Simulation summary

r²SCAN gives LaNPdSi in P4/nmm a wavelength (dip in reflectance) of 470 nm and a reflectance (dip in reflectance) of 25 %. r²SCAN predicts that FeH6Li3Na in R-3m has an electrons per atom (filled shells, Fe 3d) of 7.3, a band centre from the valence band top (filled shells, Fe 3d) of -0.71 eV, an electrons per atom (filled shells, H 1s) of 1.4 and a band centre from the valence band top (filled shells, H 1s) of -3.64 eV. r²SCAN predicts that Mg8NiPt2 in Immm has a nearest neighbours (Mg–Pt) of 2.74 Å and a nearest neighbours (Mg–Ni) of 2.76 Å. r²SCAN gives Zr3CuZn2 in P4/mmm a shear modulus of 33.2 GPa, a Young's modulus of 91.0 GPa, a Poisson ratio of 0.37, a density of 7.20 g/cm³, a hydrostatic bulk modulus of 115 GPa and a universal anisotropy index of 1.6.